formula, symmetry, method, mass density [g/cc], decomposition energy ΔEd (compound minus competing phases) [meV per atom], cohesive energy (E_coh) [eV atom⁻¹]
TlLaSe2, R-3m, r2SCAN+rVV10, 6.57, -4, 4.64